DFT results

Compound & Space group & Functional & Result \\
\hline
CuMnSnSe$_4$ & Imma & DFT (r2SCAN) & resistivity times mean free path along worst axis 57.4 ×10⁻¹⁶ Ω m²; spin polarisation of current 76 % \\
KBiCdBr$_6$ & P$\bar{3}$1c & r²SCAN+rVV10 shifted to the HSE06 gap & refractive index at long wavelengths 1.99; electronic permittivity 3.96; refractive index at 589 nm 2.07; birefringence at long wavelengths 0.033; birefringence at 589 nm 0.040; Abbe number 17 \\